Computed values

We ran r2SCAN with spin-orbit coupling on AgInTe2 [I-42d] and found that its spin-orbit split-off energy ΔSO (r2SCAN) is 0.648 eV, its r²SCAN spin-splitting energy ΔE at the VBM is 2 meV, its Rashba parameter at the VBM (r2SCAN) is 0.22 eV Å, its proportion of spin along one axis at the top of the valence band (r2SCAN meta-GGA) is 50 % and its r²SCAN-calculated overall uniaxial share of spin polarisation at the valence band edge is 50 %.

When LiAgIn2Te4 [No. 82] is calculated with r2SCAN with spin-orbit coupling, the spin-orbit split-off energy ΔSO (r2SCAN) is 0.689 eV, the r²SCAN spin-splitting energy ΔE at the VBM is 1 meV, the Rashba parameter at the VBM (r2SCAN) is 0.11 eV Å, the proportion of spin along one axis at the top of the valence band (r2SCAN meta-GGA) is 50 % and the r²SCAN-calculated overall uniaxial share of spin polarisation at the valence band edge is 50 %.